## Sr2VTaO6 in P4/mmm, No. 123
PBEsol results
mean density of states in a window of roughly ±0.4 eV centred on EF: 0.239 states/eV per atom
electron spin polarization in an energy window around EF: 63.94 %
largest on-site spin moment: 1.343 Bohr magnetons

## Ti3C2F in P-4m2, No. 115, As at the C position, 1 out of 8
r2SCAN results
mean density of states in a window of roughly ±0.4 eV centred on EF: 0.607 states/eV per atom

## TaMoS4 in Pm, No. 6
LDA results
remark: doubtful
mean density of states in a window of roughly ±0.4 eV centred on EF: 0.421 states/eV per atom

## LuAsS4 in I41/amd
vdW-DF-C09 results
mean density of states in a window of roughly ±0.4 eV centred on EF: 0.213 states/eV per atom